Calculated properties

Calculations on intermetallic Mn2Fe2Co in Cm with MACE-MPA-0 (machine-learned potential) yield a lowest optical phonon at the zone centre (negative if imaginary) of 106.7 cm⁻¹.
Calculations on tungsten molybdenum silicide (W2MoSi6) in C222 with PET-MAD-S 1.6 (machine-learned potential) yield a lowest optical phonon at the zone centre (negative if imaginary) of 150.3 cm⁻¹.
With PET-OMAD-S (machine-learned potential), we obtain for vanadium titanium tantalum carbide (VTiTaC3) in I4mm a lowest optical phonon at the zone centre (negative if imaginary) of 164.8 cm⁻¹.
With DFT-PBE, we obtain for ordered Mg0.2Zn0.8S in R3m a lowest optical phonon at the zone centre (negative if imaginary) of 44.93 cm⁻¹.